First-principles data

1. InN (0001)A (P63mc)/SrF2 (111) (Fm-3m) heterostructure: r2SCAN+rVV10 with HSE06 band edges VBM of the film relative to the substrate 4.49 eV, CBM of the film relative to the substrate -3.90 eV
2. CdS (10-10) (P63mc)/CdAs2 (100) (I4122) heterostructure: r2SCAN+rVV10 with HSE06 band edges VBM of the film relative to the substrate -1.87 eV, CBM of the film relative to the substrate -0.587 eV
3. BaMg2As2 (0001) (P-3m1)/GaAs (110) (F-43m) heterostructure: r2SCAN+rVV10 with HSE06 band edges VBM of the film relative to the substrate -0.503 eV, CBM of the film relative to the substrate -0.235 eV
4. Pbam Bi2Al4O9(010) on I-42d CuGaS2(101): r2SCAN+rVV10 with HSE06 band edges VBM of the film relative to the substrate -1.82 eV, CBM of the film relative to the substrate -0.149 eV